Calculated properties

[BEEF-vdW] GaLaCaSi [Amm2]: electronic density of states near the Fermi level (within about 0.4 eV) = 0.557 states/eV per atom
[SG4] Cu2Pd6Ge [C2/m], Bi on the Ge site (BiGe), site fraction 1/4: electronic density of states near the Fermi level (within about 0.4 eV) = 0.615 states/eV per atom
[DFT-r2SCAN] L12 Ni3Mn [Pm-3m], Fe on the Ni site (FeNi), site fraction 1/24: electronic density of states near the Fermi level (within about 0.4 eV) = 0.628 states/eV per atom, spin polarisation of the electronic states near the Fermi level = -27.41 %, total magnetization of the cell = 46.89 μB, highest spin magnetic moment among all atomic sites = 3.629 μB
[DFT-HSE06] Ge7Si2C3 [Cm], neutral Si-on-Ge antisite (SiGe) (site 4 of 7), 36-atom supercell: electronic density of states near the Fermi level (within about 0.4 eV) = 0.022 states/eV per atom
[DFT-PBEsol] kusachiite (CuBi2O4), Cl on the O site (ClO), site fraction 1/16 (remark: not the ground state): electronic density of states near the Fermi level (within about 0.4 eV) = 0.187 states/eV per atom, spin polarisation of the electronic states near the Fermi level = -57.12 %, total magnetization of the cell = 3 μB, highest spin magnetic moment among all atomic sites = 0.487 μB
[DFT-r2SCAN] InZn3Sr2Ge4 [P-4m2]: electronic density of states near the Fermi level (within about 0.4 eV) = 0.208 states/eV per atom
[optB88-vdW] gamma AlTi: electronic density of states near the Fermi level (within about 0.4 eV) = 0.892 states/eV per atom
[DFT-PBEsol] Au2CaSr2 [P4/mbm]: electronic density of states near the Fermi level (within about 0.4 eV) = 0.589 states/eV per atom
[DFT-PBEsol] Mn3PtN [P-4m2], neutral Pt vacancy, 40-atom cell: electronic density of states near the Fermi level (within about 0.4 eV) = 0.805 states/eV per atom, spin polarisation of the electronic states near the Fermi level = -1.46 %, total magnetization of the cell = 0.816 μB, highest spin magnetic moment among all atomic sites = 2.696 μB
[DFT-r2SCAN] LaZn3In [C2/m], Cd substituting for Zn (4-fold site), 1 in 18: electronic density of states near the Fermi level (within about 0.4 eV) = 0.428 states/eV per atom
[DFT-r2SCAN] LaRhPdGa2 [I-4m2], Si substituting for Ga, 1 in 10: electronic density of states near the Fermi level (within about 0.4 eV) = 0.600 states/eV per atom
[DFT-PBEsol] Sr4CrMoO8 [Cmmm]: electronic density of states near the Fermi level (within about 0.4 eV) = 0.280 states/eV per atom, spin polarisation of the electronic states near the Fermi level = -66.39 %, highest spin magnetic moment among all atomic sites = 2.051 μB